DFT results

monoclinic Na$_3$GdI$_6$ in #14
functional: r²SCAN+rVV10
remark: the magnetic order is undecided
net moment: 0.7 μB per atom

BiCu3Ni4O12 in Im-3
functional: r2SCAN meta-GGA
net moment: 0.2 μB per atom

tetragonal Tl$_2$BeGeTe$_4$ in #121
functional: r²SCAN+rVV10
net moment: 0.0 μB per atom

orthorhombic Cu$_2$PSe$_3$ in #58
functional: r²SCAN+rVV10
net moment: 0.0 μB per atom

cubic CaCeReH$_6$ in #216
functional: r2SCAN meta-GGA
remark: the magnetic order is undecided
net moment: 0.1 μB per atom

chalcopyrite copper gallium diselenide
functional: r2SCAN meta-GGA
net moment: 0.0 μB per atom

RbErTe4 in P4/nbm
functional: r2SCAN meta-GGA
remark: 4f moments left out
net moment: 0.0 μB per atom

YPdAu in Cmcm
functional: r2SCAN meta-GGA
net moment: 0.0 μB per atom